Simulation summary

With r2SCAN meta-GGA, we obtain for ordered Ga0.25Al0.75 [No. 221] (spin-orbit: if heavy) an Allen-Dynes logarithmic average frequency ωln (r2SCAN, any SOC correction included) of 19.1 meV, a clean-limit London penetration depth (r2SCAN, with any spin-orbit correction) of 20 nm, a ξ_clean (r²SCAN, incl. spin-orbit coupling correction, if any) of 747 nm, a relative width of the superconducting gap distribution on the Fermi surface in r2SCAN, with any spin-orbit coupling correction of 35 % and a λ⟨ω²⟩ (r2SCAN, with any SOC correction) of 314 meV².

With r²SCAN+U, we obtain for VNbYCaO6 [No. 7] (gap: own, wavelength: 589, thickness: 30) a calculated energy of the absorption threshold above the fundamental gap of 0.03 eV, a calculated Kane energy parameter of the lowest vertical band-to-band transition of 0.14 eV, a real part of the complex refractive index at 589 nm of 0.62 and an optical birefringence at 589 nm of 0.616.